| Crystal | Space group | Case | Theory | Remark | Hole effective mass (harmonic mean over directions) [m₀] |
|---|---|---|---|---|---|
| rhombohedral Li2SnWO6 | R3 | - | DFT (PBE) | doubtful | 3.577 |
| rhombohedral SnGeSTe | R3m | strained +3.38% in shear between [1-100] and [0001] | SCAN | - | 0.105 |